DFT results

Pb2Ge3 (C2/m) by HSE06 -> D(E) averaged from about 0.2 eV below to about 0.2 eV above EF 0.106 states/eV per atom
NbSi2 (Cmcm), +2.4% biaxial strain in the (001) plane, other dimensions held by v2-sregTM -> D(E) averaged from about 0.2 eV below to about 0.2 eV above EF 0.434 states/eV per atom
Cr2O (P-3m1) by HSE06 (remark: not the ground state; doubtful) -> D(E) averaged from about 0.2 eV below to about 0.2 eV above EF 0.464 states/eV per atom, Fermi-surface average of vF 5.765 10⁵ m/s
Ag3BiTe4 (I-42m) by r²SCAN+SOC -> D(E) averaged from about 0.2 eV below to about 0.2 eV above EF 0.477 states/eV per atom